Computed values

Within RPBE on r2SCAN geometries, Ge on W's site in amorphous WSi2 (mean over sites) (remark: not checked against measurements; a learned potential made the glass; other atoms move most in some hops; some hops differ from the host atom's; only 2 sites gave a value; sites were chosen for an easy hop of the host's atom) is found to have an excess activation energy of vacancy-mediated hopping over W's own (hop barrier difference less vacancy binding) of -1.60 eV.